Calculated properties

Formula & Space group & System & Theory & Remark & Result \\
\hline
alpha-niobium dioxide & - & point defect Br$_\text{O}$, 16f Wyckoff site, 3 Nb neighbours, mean distance 2.04 Å & HSE06 & a lower state may be missing; this method missed its lab check & (0/+1) charge transition level above the VBM 1.05 eV; (0/+1) charge transition level below the CBM 0.46 eV \\
wurtzite BeO & P63mc & Ni on Be's site & DD-RSH-CAM & less sure for a partly filled d or f shell; the host's gap may be too wide; this method missed its lab check & (0/+1) charge transition level above the VBM 3.08 eV; (0/+1) charge transition level below the CBM 8.59 eV; (−1/0) charge transition level above the VBM 8.23 eV; (−1/0) charge transition level below the CBM 3.45 eV; (−2/−1) charge transition level above the VBM 10.85 eV; (−2/−1) charge transition level below the CBM 0.82 eV \\
zinc-blende InSb & F-43m & interstitial Cl & DD-RSH-CAM + a hydrogenic model with r2SCAN's band mass & an unsure finite-size correction; a lower state may be missing; spin-orbit coupling matters here, and is left out; this method missed its lab check & (0/+1) charge transition level above the VBM 0.44 eV; (0/+1) charge transition level below the CBM 0.00 eV \\
molybdenum interstitial embedded in the layer of an unsupported 2H-MoS$_{2}$ monolayer & - & - & HSE06 & the same atoms are lower as another defect; such values missed their lab check & (0/+1) charge transition level above the VBM 0.42 eV; (0/+1) charge transition level below the CBM 1.80 eV; (+1/0) charge transition level relative to the vacuum level -5.95 eV; (−1/0) charge transition level above the VBM 2.24 eV; (−1/0) charge transition level below the CBM -0.02 eV; (0/-1) charge transition level relative to the vacuum level -4.14 eV \\
2H-WS2 & P63/mmc & K on W's site & HSE06 & not converged with the cell's size; a lower state may be missing & (−2/−1) charge transition level above the VBM 0.80 eV; (−2/−1) charge transition level below the CBM 0.79 eV \\
Ge-for-Se substitution in a freestanding monolayer of InSe & - & - & rev-vdW-DF2 & such values missed their lab check & (+1/+2) charge transition level above the VBM -0.43 eV; (+1/+2) charge transition level below the CBM 1.89 eV; (+2/+1) charge transition level relative to the vacuum level -6.59 eV; (0/+1) charge transition level above the VBM 0.08 eV; (0/+1) charge transition level below the CBM 1.38 eV; (+1/0) charge transition level relative to the vacuum level -6.08 eV \\
boron nitride & F$\bar{4}$3m & point defect Ti$_\text{i}$ & DD-RSH-CAM & a lower state may be missing; not converged with the cell's size; less sure for a partly filled d or f shell; a charge may not be stable; this method missed its lab check & (−2/−1) charge transition level above the VBM 6.49 eV; (−2/−1) charge transition level below the CBM 0.05 eV \\
wurtzite AlN & P63mc & Si on N's site & HSE06 & an unsure finite-size correction; the host's gap may be too narrow; not checked against measurements & (+2/+5) charge transition level above the VBM 1.48 eV; (+2/+5) charge transition level below the CBM 4.11 eV \\
MgO & Fm-3m & S on O's site & HSE06 & the host's gap may be too narrow & (0/+1) charge transition level above the VBM 0.63 eV; (0/+1) charge transition level below the CBM 5.91 eV \\
wurtzite zinc oxide & - & point defect Cd$_\text{Zn}$ & DD-RSH-CAM & a charge may not be stable; the host's gap may be too wide & (0/+2) charge transition level above the VBM 0.02 eV; (0/+2) charge transition level below the CBM 3.93 eV \\
wurtzite GaN & P63mc & Ge on N's site, net spin 0 μB at charge +5 and 1 μB at charge +4, in a metastable form at charge +4 & HISS & it has rearranged away from the named sites; the same atoms are lower as another defect; one charge is never the lowest (negative U); an unsure charge correction; this method missed its lab check & (+4/+5) charge transition level above the VBM 1.33 eV; (+4/+5) charge transition level below the CBM 2.73 eV \\
rutile titanium dioxide & - & point defect N$_\text{O}$ & r2SCAN with HSE06 band edges & an unsure finite-size correction; the host's gap is unsure; this method missed its lab check & (+4/+5) charge transition level above the VBM 0.98 eV; (+4/+5) charge transition level below the CBM 2.40 eV \\
CuAu-I Ga$_{0.5}$Al$_{0.5}$As & - & point defect C$_\text{As}$, atomically ordered alloy & DD-RSH-CAM + a hydrogenic model with r2SCAN's band mass & this method missed its lab check & (−1/0) charge transition level above the VBM 0.04 eV; (−1/0) charge transition level below the CBM 1.99 eV \\
monoclinic zirconia & - & point defect H$_\text{O}$, at the 4e position, surrounded by 3 zirconium and 1 oxygen atoms averaging 2.21 Å away & DD-RSH-CAM & this method missed its lab check & (0/+1) charge transition level above the VBM 5.60 eV; (0/+1) charge transition level below the CBM 0.69 eV; (−1/0) charge transition level above the VBM 5.84 eV; (−1/0) charge transition level below the CBM 0.44 eV \\
low quartz (silica) & - & point defect Pt$_\text{i}$, spin state with total moment 0 μB for defect charge 0 and 1 μB for defect charge -1 & HISS & one charge is never the lowest (negative U); this method missed its lab check & (−1/0) charge transition level above the VBM 7.28 eV; (−1/0) charge transition level below the CBM 1.70 eV \\
double vacancy of adjoining W and Se sites in an unsupported 2H-phase WSe$_{2}$ monolayer & - & - & rev-vdW-DF2 & such values missed their lab check & (0/+1) charge transition level above the VBM -0.14 eV; (0/+1) charge transition level below the CBM 1.74 eV; (+1/0) charge transition level relative to the vacuum level -5.46 eV; (−1/0) charge transition level above the VBM 0.85 eV; (−1/0) charge transition level below the CBM 0.75 eV; (0/-1) charge transition level relative to the vacuum level -4.46 eV \\